First-principles data

Within HSE06, LiCNS (space group P63mc, hexagonal) is found to have a calculated largest spacing between adjacent energy levels near the Fermi level of 5.457 eV and a calculated E_gap (HOMO-LUMO) of 5.457 eV. normal spinel magnesium gallate was studied in r2SCAN, where its calculated largest spacing between adjacent energy levels near the Fermi level equals 4.337 eV and its calculated E_gap (HOMO-LUMO) equals 4.337 eV. N substituting for O (next to 2 Ca and 2 Zn) in CaZn3O4 (space group Amm2) (12.5% N) was studied in r2SCAN, where its calculated largest spacing between adjacent energy levels near the Fermi level equals 1.277 eV and its calculated E_gap (HOMO-LUMO) equals 1.277 eV. Within HSEsol, LaSc2RuO6 (space group R3) (remark: doubtful) is found to have a calculated largest spacing between adjacent energy levels near the Fermi level of 2.272 eV. Within PBEsol, a substitutional Li atom in carbon (space group Fd-3m, cubic) (site fraction 1/54) is found to have a calculated largest spacing between adjacent energy levels near the Fermi level of 1.992 eV and a calculated E_gap (HOMO-LUMO) of 0.000 eV. In experiments on undoped C (diamond, Fd-3m), the band gap is 5.33 eV. Within PW91, a Co substitutional on Li in lithium nitrate (space group R-3c, rhombohedral) (site fraction 1/8) is found to have a calculated largest spacing between adjacent energy levels near the Fermi level of 1.280 eV and a calculated E_gap (HOMO-LUMO) of 0.653 eV. MgZnO2 (space group P-4m2, tetragonal) was studied in HSE06@PBE, where its calculated largest spacing between adjacent energy levels near the Fermi level equals 3.742 eV and its calculated E_gap (HOMO-LUMO) equals 3.742 eV. In experiments on Mg0.5Zn0.5O (alloy), the band gap is 4.5 eV (film). Within PBEsol, a Sb substitutional on S in a sheet of molybdenum disulphide (12.5% Sb doping) is found to have a calculated largest spacing between adjacent energy levels near the Fermi level of 1.277 eV and a calculated E_gap (HOMO-LUMO) of 0.000 eV. Within PBE0@PBE, a neutral O interstitial in HfSiO4 (space group Cmmm) (24-atom cell) is found to have a calculated largest spacing between adjacent energy levels near the Fermi level of 4.659 eV and a calculated E_gap (HOMO-LUMO) of 4.659 eV. Measurements on undoped HfSiO4 (amorphous) find a band gap of 6.0 eV. Cd5ZnSSe5 (space group P3m1, trigonal) was studied in HSE06, where its calculated largest spacing between adjacent energy levels near the Fermi level equals 1.493 eV and its calculated E_gap (HOMO-LUMO) equals 1.493 eV. Si2GeO6 (space group C2, monoclinic) was studied in PBE0@PBE, where its calculated largest spacing between adjacent energy levels near the Fermi level equals 7.262 eV and its calculated E_gap (HOMO-LUMO) equals 7.262 eV. Within PBEsol0, N substituting for O (site 3 of 4) in LiScBi2O7 (space group C2) (14.3% N) is found to have a calculated largest spacing between adjacent energy levels near the Fermi level of 2.510 eV, a calculated E_gap (HOMO-LUMO) of 1.909 eV, a M_tot per cell of 1 Bohr magnetons and a maximum atom-resolved spin moment of 0.826 Bohr magnetons.